First-principles data

A Si atom (bonded to 3 O at 1.63 to 1.65 Å; 0.0 Å from the defect's centre; 3.3 Å into the amorphous SiO2 from the interface) at a Si dangling bond (backed by three O) (charge 0; spin moment 1 μB; 3.3 Å into the amorphous SiO2 from the interface) in a stack of model 4 of the SiO2/Si(001) interface was studied in HSE06 (remark: one small model of the interface), where its intrinsic-atomic-orbital (IAO) charge of Si (ground state) equals 1.39 e. Within HSE06, a Si atom (bonded to 3 O at 1.62 to 1.65 Å; 1.4 Å from the defect's centre; 3.1 Å into the amorphous SiO2 from the interface at the C face (000-1) of 4H-SiC) at an O vacancy (charge 0; 3.8 Å into the amorphous SiO2 from the interface at the C face (000-1) of 4H-SiC) in a stack of SiO2 on the polar faces of 4H-SiC (remark: one small model of the interface) is found to have an intrinsic-atomic-orbital (IAO) charge of Si (ground state) of 1.41 e. Within HSE06, a Si atom (bonded to 1 O at 1.66 Å and 2 Si at 2.36 Å; 0.0 Å from the defect's centre; 0.4 Å into the Si from the Si/SiO2 interface at the channel's lower face) at a Si dangling bond (backed by two Si and one O) (charge 0; spin moment 1 μB; 0.4 Å into the Si from the Si/SiO2 interface at the channel's lower face) in a stack of Si(001)-supported HfO2/SiO2 containing La dopants (remark: one small model of the interface) is found to have an intrinsic-atomic-orbital (IAO) charge of Si (ground state) of 0.54 e. Within HSE06, a Si atom (bonded to 2 O at 1.62 to 1.65 Å, 1 Si at 2.37 Å and 1 Ge at 2.43 Å; 1.0 Å into the Si0.75Ge0.25 from the interface) in a stack of SiO2 on relaxed Si0.75Ge0.25(001) (remark: one small model of the interface; the alloy is an ordered stand-in) is found to have an intrinsic-atomic-orbital (IAO) charge of Si (ground state) of 1.09 e.